Formula  System  Functional  Remark  Result
amorphous Ba0.7Sr0.3O1 on 4H-SiC  -  r²SCAN with hybrid band edges  a learned potential made the glass; this method failed a lab check: barrier for electrons  electron tunneling barrier -0.406 eV
NbPtSi/4H-SiC(000-1) Schottky junction  -  r²SCAN with HSE06 band edges  this method failed its lab check  n-type Schottky barrier 1.05 eV; p-type Schottky barrier 2.08 eV
NiAs2 on H-terminated diamond(001)  -  r²SCAN with HSE06 band edges  this method failed its lab check  n-type Schottky barrier 4.96 eV; p-type Schottky barrier 0.34 eV
Pt3Sn/c-BN(001) Schottky junction  -  r²SCAN with HSE06 band edges  this method failed its lab check  n-type Schottky barrier 3.34 eV; p-type Schottky barrier 2.44 eV
RhIn/diamond(100) Schottky junction  -  r²SCAN with HSE06 band edges  this method failed its lab check  n-type Schottky barrier 4.54 eV; p-type Schottky barrier 0.76 eV
ErGa2/β-Ga2O3(010) Schottky junction  -  r²SCAN with HSE06 band edges  this method failed its lab check; 4f levels left out  n-type Schottky barrier 0.52 eV; p-type Schottky barrier 3.66 eV
Sb(01-12)/1L-GaTe junction  -  r²SCAN+rVV10 with HSE06 band edges  this method failed a lab check: a barrier's change between two contacts, against spectra  n-type Schottky barrier 0.726 eV; p-type Schottky barrier 1.397 eV
C_Si at the TiSi(010)/Si(110) interface  at a coverage of 1.59 × 10¹⁴ atoms cm⁻²  HSE06  another sort of site lies lower; an idealized interface; the same calculation in r2SCAN failed its lab check  Schottky barrier height for electrons, φBn 0.47 eV; barrier height for hole injection from the contact 0.68 eV
Ni3Ge/4H-SiC(0001) Schottky junction  -  r²SCAN with HSE06 band edges  this method failed its lab check  n-type Schottky barrier 1.26 eV; p-type Schottky barrier 1.87 eV
Re2P/4H-SiC(000-1) Schottky junction  -  r²SCAN with HSE06 band edges  this method failed its lab check  n-type Schottky barrier 1.62 eV; p-type Schottky barrier 1.52 eV
CoAl/InGaP2(001) Schottky junction  -  r²SCAN with HSE06 band edges  this method failed a lab check: a barrier's change between two contacts on one III–V crystal; this method failed a lab check: a barrier's change between two nitrides or other such compounds on Si or Ge  n-type Schottky barrier 0.70 eV; p-type Schottky barrier 1.03 eV
Sr on GaN(0001)  -  r²SCAN with HSE06 band edges  this method failed its lab check  n-type Schottky barrier 0.47 eV; p-type Schottky barrier 2.68 eV